DFT results

Ru3Nb (#139) | GGA-PBEsol | intrinsic resistivity at 300 K: 15.7 μΩ·cm
Hg3ZnTe4 (#160) | PET-OMAD-S (machine-learned potential) | enthalpy of formation: -0.19 eV atom⁻¹
Al4RhCu3 (#229) | GGA-PBEsol | B_0: 154 GPa
AgRh2Ru (#123) | r²SCAN | density of states within about 0.2 eV of the Fermi energy: 0.873 states/eV per atom | ⟨v_F⟩: 4.799 10⁵ m/s | intraband plasma frequency ω_p (isotropic average): 6.791 eV | unscreened plasma energy in the basal plane: 7.301 eV | unscreened plasma frequency along c: 5.633 eV | orientation-averaged ρλ product: 6.273 10⁻¹⁶ Ω m²
Al4RhCaSi2 (#123) | GGA-PBEsol | density of states within about 0.2 eV of the Fermi energy: 0.198 states/eV per atom | Hill shear modulus: 55.89 GPa | isotropic Young's modulus in the Voigt–Reuss–Hill (VRH) scheme: 140.5 GPa | elastic stiffness coefficient c11: 162.9 GPa | elastic stiffness coefficient c12: 56.67 GPa | elastic stiffness coefficient c13: 63.96 GPa
AlAgO2 (#33), +1.2% shear, axes [001] and [010] | DD-RSH-CAM | theoretical direct band gap: 4.283 eV
La3KCs2Te6 (#12) | r²SCAN | lowest zone-centre optic mode frequency (negative when imaginary): 48.43 cm^-1 | average ε_∞: 5.447 | zero-frequency electronic refractive index (directional average): 2.334
PbIn2I6 (#146) | GGA-PBEsol (remark: without LO-TO splitting) | highest phonon wavenumber at q = 0 (without LO–TO splitting): 139 cm^-1